Simulation summary

CaAgAs [P63/mmc], (11-20) surface, 6.6 Å film / DFT (PBEsol) / surface energy σ: 1.00 J/m2
Pt2GeSi [Pmc21], (010) surface, 11.9 Å film / PET-MAD-S 1.6 (machine-learned potential) / surface energy σ: 1.77 J/m2
MoW<sub>4</sub> [C2/m], (100) surface plane, film 12.9 angstroms in thickness / DFT (PBEsol) / surface energy σ: 3.79 J/m2
BN [F-43m], (110) surface, 6.4 Å film / DFT (PBEsol) (remark: doubtful: it includes the strain energy of another functional's geometry) / surface energy σ: 3.15 J/m2
sodium carbide (NaC) [I4<sub>1</sub>/acd], (110) surface plane, film 11.8 angstroms in thickness / DFT (PBE) (remark: doubtful: it includes the strain energy of another functional's geometry) / surface energy σ: 0.43 J/m2
erlichmanite (osmium disulfide), (001) surface plane, film 11.3 angstroms in thickness / PET-OMat-S (machine-learned potential) / surface energy σ: 1.28 J/m2
niobium (Nb), (111) surface plane, film 7.5 angstroms in thickness / DFT (PBEsol) (remark: doubtful: it includes the strain energy of another functional's geometry) / surface energy σ: 2.65 J/m2 [expt.: Nb (Im-3m): mean surface energy = 2.1 J/m² (high temperature, near melting point)]
Pt<sub>3</sub>V [Pm-3m], (111) surface plane, film 6.8 angstroms in thickness / DFT-LDA (remark: doubtful: it includes the strain energy of another functional's geometry) / surface energy σ: 2.25 J/m2
fcc cobalt, (111) surface plane, film 4.0 angstroms in thickness / WC (remark: doubtful: it includes the strain energy of another functional's geometry) / surface energy σ: 2.39 J/m2 [expt.: Co (Fm-3m): mean surface energy = 2.282 J/m² (high temperature, near melting point)]
Hf<sub>2</sub>CO [R-3m], (10-10) surface plane, film 5.6 angstroms in thickness / DFT (PBE) (remark: doubtful: it includes the strain energy of another functional's geometry) / surface energy σ: 2.60 J/m2
CsCl-type RuSi [Pm-3m], (110) surface, 4.2 Å film / DFT (PBE) / surface energy σ: 1.79 J/m2
akimotoite (magnesium metasilicate) [R-3], (11-20) surface plane, film 9.4 angstroms in thickness / SevenNet-l3i5 (machine-learned potential) / surface energy σ: 1.33 J/m2
Ag<sub>3</sub>Sb [Pmmn], (100) surface plane, film 12.0 angstroms in thickness / DFT (PBEsol) / surface energy σ: 0.65 J/m2
fluorite-type lanthanum dihydride, (110) surface plane, film 4.0 angstroms in thickness / MACE-MPA-0 (machine-learned potential) / surface energy σ: 0.78 J/m2
copper (Cu), (110) surface plane, film 7.5 angstroms in thickness / EAM (force field) / surface energy σ: 1.47 J/m2 [expt.: Cu (Fm-3m): mean surface energy = 1.75 J/m² (in ultra high vacuum or helium)]
Ni<sub>2</sub>GeSi [Pmc2<sub>1</sub>], (010) surface plane, film 5.7 angstroms in thickness / DFT-LDA (remark: doubtful: it includes the strain energy of another functional's geometry) / surface energy σ: 2.39 J/m2
barium carbonate (BaCO<sub>3</sub>) [Pnma], (001) surface plane, film 13.3 angstroms in thickness / DFT-LDA / surface energy σ: 0.65 J/m2
AlTi<sub>2</sub>N MAX phase, (11-20) surface plane, film 4.5 angstroms in thickness / r2SCAN meta-GGA / surface energy σ: 2.35 J/m2
α-molybdenum digermanide, (010) surface plane, film 6.9 angstroms in thickness / PET-MAD-S 1.6 (machine-learned potential) / surface energy σ: 1.86 J/m2
MoWN<sub>2</sub> [P3m1], (11-20) surface plane, film 5.9 angstroms in thickness / DFT (PBEsol) (remark: doubtful: it includes the strain energy of another functional's geometry) / surface energy σ: 1.61 J/m2
WC-type molybdenum phosphide, (11-20) surface plane, film 6.4 angstroms in thickness / DFT (PBEsol) / surface energy σ: 2.67 J/m2
AlZnPdSc [F-43m], (110) surface plane, film 11.3 angstroms in thickness / PET-OMAD-S (machine-learned potential) / surface energy σ: 1.30 J/m2
CaCd2P2 [P-3m1], (11-20) surface, 4.3 Å film / PBE+D3(BJ) / surface energy σ: 0.95 J/m2
Mn<sub>3</sub>CdTe<sub>4</sub> [P-3m1], (10-10) surface plane, film 11.0 angstroms in thickness / r2SCAN meta-GGA (remark: not the ground state; doubtful: it includes the strain energy of another functional's geometry) / surface energy σ: 0.44 J/m2
NiCo<sub>2</sub>Si<sub>6</sub> [Immm], (100) surface plane, film 3.8 angstroms in thickness / vdW-DF-cx (remark: doubtful: it includes the strain energy of another functional's geometry) / surface energy σ: 1.96 J/m2
NaCl-type tin antimonide, (110) surface plane, film 4.3 angstroms in thickness / MACE-MPA-0 (machine-learned potential) / surface energy σ: 0.19 J/m2
WC-type niobium nitride, (11-20) surface plane, film 8.8 angstroms in thickness / DFT (PBEsol) / surface energy σ: 3.24 J/m2
wurtzite indium phosphide, (10-10) surface plane, film 7.3 angstroms in thickness / DFT (PBE) / surface energy σ: 0.50 J/m2 [expt.: InP (F-43m): surface energy = 0.86 J/m² (single crystal, (110) face, indentation bend fracture)]
InScN<sub>2</sub> [R-3m], (11-20) surface plane, film 6.5 angstroms in thickness / PET-OMAD-S (machine-learned potential) / surface energy σ: 2.05 J/m2
KCrS2 [R-3m], (11-20) surface, 7.2 Å film / DFT (PBEsol) / surface energy σ: 0.64 J/m2
BeLiP [P4/nmm], (100) surface plane, film 3.6 angstroms in thickness / SevenNet-l3i5+D3(BJ) (machine-learned potential) / surface energy σ: 1.02 J/m2
AlBN<sub>2</sub> [Cm], (010) surface plane, film 4.1 angstroms in thickness / SevenNet-l3i5 (machine-learned potential) / surface energy σ: 1.90 J/m2